Computed values

Within r2SCAN with HSE06 band edges, Tb on Zr's site in Zr2WO4(PO4)2 (Pbcn) (remark: further charges may be stable; 4f levels left out) is found to have an acceptor ionization energy (0/-1) of 1.62 eV and an acceptor level (0/-1) below E_c of 3.65 eV. Within r2SCAN with HSE06 band edges, a Vac_Be center in tetragonal BeCN2 (No. 119) (remark: further charges may be stable) is found to have a no. of unpaired e⁻ (charge -1) of 1 and a no. of unpaired e⁻ (charge -2) of 0.00.